Calculated properties

Task: estimate the mBEEF result for Sc8C3Se4O (No. 166).
Answer: DOS within ~0.4 eV of E_F 0.287 states/eV per atom

Q: What does r2SCAN+D3(BJ) give for the (110) surface plane of Ag4SnSb (No. 123) (5.2 Å thick film)?
A: The surface energy per unit area is 0.7 J m⁻².